DFT results

r2SCAN run on vacant Al site near the interface of SiO2 on both polar faces of Al0.25Ga0.75N, 0.6 Å into the Al0.25Ga0.75N from interface 1, the metal face, (0001), of Al0.25Ga0.75N against SiO2, at a site bonded to 3 N + 1 O (remark: one site in one model; the same calculation in HSE06 missed its lab check) finished: effective correlation energy U (charge -2) = 0.77 eV
r2SCAN run on Si on C's site near the interface of nitrided SiO2 on the polar faces of 4H-SiC, 0.4 Å into the 4H-SiC from interface 2, the C face, (000-1), of 4H-SiC against nitrided SiO2, at a site bonded to 1 O + 3 Si (remark: one site in one model; includes a wider rearrangement of the stack; not converged with the cell's size; the same calculation in HSE06 missed its lab check) finished: effective correlation energy U (charge +1) = 0.67 eV
r2SCAN run on interstitial Cl near the interface of amorphous HfO2 on amorphous InGaZn4O7, 3.2 Å into the amorphous InGaZn4O7 from interface 2, bonded to 3 Hf + 1 In + 1 Zn at charge +3, bonded to 2 Zn at charge -1 (remark: one site in one model; not converged with the cell's size; the same calculation in HSE06 missed its lab check) finished: effective correlation energy U (charge 0) = 0.17 eV
r2SCAN run on O vacancy in the interfacial region between Al2O3 and the As-terminated GaAs(001) substrate, 4.7 Å into the amorphous Al2O3 from interface 1, the upper (001) face of GaAs terminated in arsenic, at a site bonded to 2 aluminum atoms (remark: one site in one model; a lower structure may be missing; the same calculation in HSE06 missed its lab check) finished: effective correlation energy U (charge +1) = -0.67 eV
TASK run on O_i near the interfaces of HfO2 with a SiO2 interlayer on Si(110), interface 1: SiO2/top Si(110) face, depth into amorphous SiO2: 1.1 Å, bonded neighbors: 2 Si (charge 0), 2 Si (charge -2) (remark: one site in one model; its rebonding leaves an atom further out short of a bond; the defect moves or rebonds away from this site; the same calculation in HSE06 missed its lab check) finished: effective correlation energy U (charge -1) = -4.56 eV
HSE06 run on interstitial hydrogen near the SiO2-on-Si0.5Ge0.5(001) interface, Si0.5Ge0.5 strained to Si, depth of 5.4 Å in amorphous SiO2 from interface 1, 1 O neighbor(s) in charge state +1, 1 Si neighbor(s) in charge state -1 (remark: one site in one model; its depth differs with its charge; this method missed its lab check) finished: effective correlation energy U (charge 0) = -1.05 eV
TASK run on H atom in an interstitial position near the boundary between orthorhombic HfO2(100) and amorphous Al2O3, depth of 3.5 Å in amorphous Al2O3 from interface 1, 1 O neighbor(s) in charge state +1, 2 Al neighbor(s) in charge state -1 (remark: one site in one model; its depth differs with its charge; the same calculation in HSE06 missed its lab check) finished: effective correlation energy U (charge 0) = -3.63 eV
HISS run on O vacancy near the interface of orthorhombic HfO2(100) on amorphous SiO2, at a depth of 5.9 Å in amorphous SiO2 from interface 2, 2-fold coordinated by Si (remark: one site in one model; the same calculation in HSE06 missed its lab check) finished: effective correlation energy U (charge +1) = -1.65 eV